Computed values

K2CdPb [Cmcm] was studied in DFT-PBEsol, where its mass density equals 4.406 g/cm^3, its average nearest-neighbor distance ⟨d_NN⟩ equals 3.281 Å, its a equals 10.92 Å, its unit-cell parameter b equals 8.555 Å, its lattice parameter c equals 6.421 Å and its avg. NN distance at the K site (15 neighbors) equals 4.013 Å.